the gas-phase ion-pair formation e⁻ + SnCl3(SMe) → SnCl3⁻ + SMe⁺ + e⁻ | B2GP-PLYP-D3(BJ)//ωB97X-D3(BJ) (remark: not checked against measurements) | minimum energy thermochemically required for the reaction at 0 K 7.75 eV